First-principles data

| compound | symmetry | method | result |
|---|---|---|---|
| Nb$_{4}$AlC$_{2}$S | P$\bar{6}$m2 | r2SCAN | compression modulus 189 GPa |
| C$_{12}$H$_{16}$FeN$_{2}$O$_{8}$ | C2/m | r2SCAN+rVV10 | computed energy gap 0.94 eV |